Simulation summary

compound  symmetry  system  method  result
intermetallic ZrPd4Al3(10-10) surface  R-3m  t_film = 6.3 Å  DFT-PBEsol  average distance from each atom to its closest neighbor 2.552 Å; extent of the slab's atomic coordinates along the surface normal 5.033 Å; minimum interatomic distance 2.434 Å
intermetallic FePdAl2(110) surface  P4/mmm  t_film = 4.1 Å  BEEF-vdW  average DOS within approximately ±0.2 eV of the Fermi level 0.514 states/eV per atom; spin polarisation near the Fermi level 19.27 %; largest on-site spin moment 2.332 μB